Calculated properties

When a surface O atom (bonded to 4 Mg, and to W of the adsorbate; 0.5 Å above the adsorbate-free surface's top heavy atom) beside intact adsorbed W(NtBu)2(NMe2)2 on bare MgO(100) (coverage 0.57 per nm²) is calculated with HSE06 ΔSCF on r2SCAN+rVV10 geometries (remark: its lab check passed, but had no case like this), the O 1s binding energy (referenced to the vacuum level of the adsorbate-free surface, calibrated to one measured line) is 534.19 eV and the O 1s chemical shift referenced to the substrate's own O 1s line is 0.49 eV.
When F-covered W(100) at a coverage of 7.5 F atoms/nm², starting from the clean surface (0.80 nm² surface cell) is calculated with r2SCAN+rVV10 (remark: r2SCAN+rVV10's magnetism here may be an artefact), the Bader charge state (average net charge) of newly added F attached to 1 W is -0.64 e and the average F–W distance for added F with 1 bonded W neighbours is 1.864 angstrom.